Simulation summary

crystal	space group	system	method	remark	result
In0.5Ga0.5P(001)-2×2:H	-	reaction SiH4(g) + H* → SiH3* + H2(g) (exchange with a surface group; the molecule's H atom bonds to the surface group's H atom, and the rest of the molecule stays on the surface) at a surface P atom, 1 H/dimer, cell area 1.28 nm²	r2SCAN+rVV10	not checked against measurements; one random arrangement of the alloy	surface reaction barrier from the adsorbed reactant, E_act 1.32 eV; transition-state energy relative to the separated reactants 1.05 eV; overall kinetic barrier for reaction and desorption (largest cumulative climb between any state and a later one) 1.32 eV
a-SiO2 terminated by OH at an areal density of 4.1 nm⁻²	-	band of the bend of OH bonded to Si (mixed with the motion of the slab's own bonds; the higher in wavenumber of 2 such; one mode per cell) at the reacting site before the step O-H* + SiHCl3 → O-SiHCl2* + HCl, 1.5 nm² supercell	r2SCAN+rVV10	not checked against measurements; one small patch, and a learned potential made the glass; less sure, as it couples to atoms that were held	out-of-plane IR intensity per cell 79 km/mol
lone N ad-atom on Ir(100)	-	-	transition-state theory on PBEsol with r2SCAN+rVV10's prefactor	the same calculation in r2SCAN+rVV10 missed its lab check on barriers	rate constant k_hop(25 °C) per path, easiest direction 4e+07 s⁻¹; rate constant k_hop(100 °C) per path, easiest direction 3.9e+08 s⁻¹; rate constant k_hop(250 °C) per path, easiest direction 5.2e+09 s⁻¹; rate constant k_hop(400 °C) per path, easiest direction 2.2e+10 s⁻¹
amorphous In-Ga-Zn oxide (In:Ga:Zn = 1:1:2)	-	O atom (bonded to 1 Ga and 3 Zn; 2.54 Å from the defect) at an O vacancy with one H 3.4 Å away (charge -1; as H on metal; the missing O was bonded to 1 Ga and 3 Zn; the metals nearest to the vacant site are Zn at 1.5 Å, Ga at 1.6 Å, Zn at 2.8 Å, Zn at 3.3 Å and Zn at 3.4 Å)	r2SCAN meta-GGA	such values missed their lab check; a learned potential made the glass; metals trap two of the electrons, and in HSE06 such forms are almost never as stable as charge +1	¹⁷O quadrupolar coupling constant C_Q 2.17 MHz; asymmetry ηQ of the quadrupole coupling tensor 0.77
AlH3(N(CH3)3) adsorbed on Al/Ni-terminated NiAl(110) precovered with 3.0 Me-amd per nm²	-	1.64 nm² cell, Me-amd: N,N'-dimethylacetamidinate	rev-vdW-DF2	this method missed its lab check on clean surfaces; the clean surface's cell may differ in width; it binds differently on the clean surface	ΔE_ads relative to the clean surface (positive = weaker adsorption) 1.53 eV
gas-phase ligand exchange Ru(acac)3 + BH3 → RuH(acac)2 + BH2OC(CH3)(CHC(CH3)(O))	-	acac: acetylacetonate	ωB97M-V//ωB97X-D3(BJ)	-	quantum tunnelling correction factor at 100 °C from the Eckart model for the highest transition state 1; quantum tunnelling correction factor at 200 °C from the Eckart model for the highest transition state 1; quantum tunnelling correction factor at 300 °C from the Eckart model for the highest transition state 1; quantum tunnelling correction factor at 400 °C from the Eckart model for the highest transition state 1
O vacancy near the interface in ZrO2/SiO2/Si(001)	-	0.8 Å into the amorphous SiO2 from interface 3, the second interface of SiO2 with ZrO2, at a site bonded to 1 Si + 2 Zr, Fermi level at the VBM of Si, against O2 molecules	r2SCAN meta-GGA	one site in one model; not converged with the cell's size; not checked against measurements	formation energy of the +2 charge state 6.08 eV
gas-phase reaction Ti(NH2)Cl3 + NH3 → Ti(NH2)2Cl2 + HCl	-	-	CCSD(T)//ωB97X-D3(BJ)	the same calculation in ωB97M-V missed its lab check on activation energies; the saddle lies below the separated products; its basis overbinds saddles with such heavy atoms, so the barrier is probably too low	activation enthalpy at 298 K relative to the separated reactants on the singlet surface 60.7 kJ/mol
interstitial H near the interface of HfSiO4 on Si(001)	-	3.7 Å into the Si from interface 1, the upper (001) face of Si against HfSiO4, bonded to 2 Si at charge +1, bonded to 1 Si at charge -1	r2SCAN meta-GGA	one site in one model; one charge is only metastable; its depth differs with its charge; the same calculation in HSE06 missed its lab check	Et − Ev (0/-1), Si -0.14 eV
hafnon (HfSiO4)	-	vacancy–Ti defect pair (v_Hf–Ti_Hf), ground-state structure at each charge state q	HSE06 hybrid DFT	not checked against measurements	charge-state -2 relaxation volume, Fermi level pinned to the valence band edge 1.7 Å3; relaxation volume in charge state -2 with the Fermi level at the conduction band minimum -6.2 Å3; sensitivity of the defect formation energy to biaxial tensile strain in the (001) plane, charge state -2, electron chemical potential at the VBM -5 meV/%; strain sensitivity of the defect formation energy under [100] uniaxial tensile stress, signed minimum over orientations (q = -2, Fermi level at VBM) -65 meV/%; max ∂E_form/∂ε for [100] uniaxial stress, tension positive, maximum taken over orientations, charge state q = -2, εF = VBM 60 meV/%
ZnGaInO4	P2/m	vacancy–Sn defect pair (v_Ga–Sn_Ga), ordered cation arrangement, net magnetization 1 μB (q = +1), 2 μB (q = 0), local-minimum rather than ground-state structure for q = +1	r2SCAN meta-GGA	may be a broken-symmetry spin state; one charge is never the lowest (negative U); the spin is unsure; one charge would lose its carrier to a band; such values missed their lab check	effective mode energy in charge state +1, one-dimensional +1/0 configuration coordinate 18 meV; lattice relaxation energy in charge state 0, starting from the relaxed structure of charge state +1 0.41 eV; mean number of phonons emitted (Huang–Rhys factor) on relaxing in charge state 0 from the charge +1 geometry 10; effective mode energy in charge state 0, one-dimensional +1/0 configuration coordinate 23 meV; emission bandwidth at 0 K for electron capture by a center of charge +1 0.34 eV
HfSi(210) surface reaction SiHBr3* → SiHBr2* + Br* (Si-terminated slab, cell edges b < c < a)	-	-	harmonic transition-state theory on r2SCAN+rVV10//rev-vdW-DF2	the same calculation in rev-vdW-DF2 missed its lab check on barriers; the barrier may be too low, as DFT didn't follow the whole path; it probably has a faster way to split	log10 k_fwd (s⁻¹) at 200 °C 11.0; log10 k_fwd (s⁻¹) at 300 °C 11.2; log10 k_fwd (s⁻¹) at 400 °C 11.4; log₁₀(k_−1/s⁻¹), reverse step, per site with θ = 1 for each reacting adsorbate, T = 300 °C 2.6; log10 of the probability of reaction per surface impingement from the gas at 300 °C 0.0
perovskite CaTiO3 with 6 Nd for Ca and 6 Al for Ti in 8 formula units	-	one quasi-random cell, stress-free, space group Pm, pseudocubic axes a ≤ b ≤ c, single domain at 0 K and fixed strain	DFT (PBEsol)	the same calculation in r2SCAN+rVV10 missed its lab check; r2SCAN+rVV10 overestimates undoped CaTiO3's permittivity	smallest eigenvalue of the static dielectric tensor 21.7; intermediate principal component of the diagonalized static dielectric tensor 29.7; max. principal static k-value 32.3
thermal ALD of MoSi2 on Mo/Si-terminated tetragonal MoSi2(110) from MoF5, then Si3H8	-	doses: 10 Pa for 2 s then 100 Pa for 10 s, with 5 s purges	a mean-field microkinetic model on r2SCAN+rVV10//rev-vdW-DF2 (worse than guessing on published processes)	this model missed its lab check; growth from the precursor alone may be false; some by-products' volatility is assumed; no growth of MoSi2; that may be false, as this functional puts deposition too far uphill	net Mo GPC at 100 °C 0.00 atoms/nm²; net Si GPC at 100 °C 0.00 atoms/nm²
SiH3N(CH3)2(ads) → N(CH3)2(ads) + SiH3(ads) on TaSi2(10-12) (Si termination, Br precoverage 7.9 nm⁻²)	-	1.53 nm² surface supercell	harmonic transition-state theory on rev-vdW-DF2	this method missed its lab check on clean surfaces' barriers; the surface itself rearranges; an adsorbed state may be short-lived; it may split as it lands; the layer has a lower arrangement that the search missed; the saddle has no imaginary mode on a rigid slab; the layer rearranges into a higher form than its reference, and a lower one may exist; may include a further rebuilding of the surface; a lower path, on which other bonds change too, may exist; may be too fast, as any rise to the separated fragments isn't counted	log10 k_fwd (s⁻¹) at 200 °C -27.9; log10 k_fwd (s⁻¹) at 300 °C -21.4; log10 k_fwd (s⁻¹) at 400 °C -16.9
bare Mo(110)	-	C atom (bonded to 3 H and C; one of 4 alike) of intact adsorbed Zr(NEtMe)4, coverage 0.65 per nm²	r2SCAN ΔSCF on r2SCAN+rVV10 geometries	not checked against measurements; a charge-transfer final state, so the main line may lie higher	core-level C 1s binding-energy shift (relative to C bonded to 3 H and C in gaseous Zr(NEtMe)4, after adding the adsorbate-free surface's work function) -0.01 eV; final-state (screening) part of the C 1s shift (relative to C bonded to 3 H and C in gaseous Zr(NEtMe)4, after adding the adsorbate-free surface's work function) -1.70 eV